{"compound": "Hf2Si", "system": "(101) film, about 10 Å thick, with Al for the outermost Si", "method": "LDA", "WF [eV]": 3.97}
{"compound": "Bi₃SbTe₆", "space_group": "Pm", "system": "two-dimensional structure, 1 layer thick", "method": "PBEsol+D3(BJ)", "EA [eV]": 4.46}
{"compound": "Zr₂CN", "space_group": "P4/mmm", "method": "rVV10", "density of states within about 0.4 eV of the Fermi energy [states/eV per atom]": 0.255}
{"compound": "HfNbAlC", "space_group": "P-3m1", "method": "r2SCAN+SOC", "density of states within about 0.4 eV of the Fermi energy [states/eV per atom]": 0.328}